DFT results

Within hybrid DFT (HSE06), FeNb2O6 (ferrous niobate) in C2/m, no. 12 is found to have an average distance d_avg from Nb to the 4 nearest atoms of 1.891 Å.

Within hybrid DFT (HSE06), fergusonite LuNbO4 in C2/c is found to have an average distance d_avg from Nb to the 4 nearest atoms of 1.877 Å.